DFT results

r2SCAN+SOC run on Zr3V3Ir2 (space group Pmm2) (remark: doubtful: it includes the strain energy of another functional's geometry) finished: formation energy per atom = -0.35 eV atom⁻¹
HSE06 run on SrMg2Zn6 (space group Immm) finished: formation energy per atom = -0.07 eV atom⁻¹
mBEEF run on WTa2S4Se2 (space group P-6m2) (remark: doubtful: it includes the strain energy of another functional's geometry) finished: formation energy per atom = -0.84 eV atom⁻¹
HSE06 run on As4SeS2 (space group R-3m) (remark: doubtful: it includes the strain energy of another functional's geometry) finished: formation energy per atom = 0.02 eV atom⁻¹
r2SCAN run on Ca2TiSnO6 (space group Fm-3m) finished: formation energy per atom = -2.85 eV atom⁻¹
PBEsol run on CoMn (space group P4/mmm) finished: formation energy per atom = -0.04 eV atom⁻¹
r2SCAN run on VWO5 (space group C2/c) finished: formation energy per atom = -2.38 eV atom⁻¹
HSE06 run on BaRhIrSn2 (space group I-4m2) finished: formation energy per atom = -0.62 eV atom⁻¹
SevenNet-l3i5 (machine-learned potential) run on ordered Sn0.5Ge0.5Te (space group P4/mmm) finished: formation energy per atom = -0.17 eV atom⁻¹
RPA@r2SCAN run on Zr2In2C (space group R-3m) finished: formation energy per atom = -0.61 eV atom⁻¹
r2SCAN run on Ir7Pb (space group Fm-3m) finished: formation energy per atom = 0.24 eV atom⁻¹
MACE-MPA-0 (machine-learned potential) run on CaCoNiGe2 (space group P42/mmc) finished: formation energy per atom = -0.50 eV atom⁻¹
MS-PBEl run on MgZr3C (space group Pm-3m) finished: formation energy per atom = -0.38 eV atom⁻¹
r2SCAN run on ScPt2Hg (space group P4/mmm) finished: formation energy per atom = -0.73 eV atom⁻¹
PBEsol run on RbKNaBi (space group P63mc) finished: formation energy per atom = -0.39 eV atom⁻¹
HSE06 run on CaGa2S4 (space group I4/m) (remark: doubtful: it includes the strain energy of another functional's geometry) finished: formation energy per atom = -1.19 eV atom⁻¹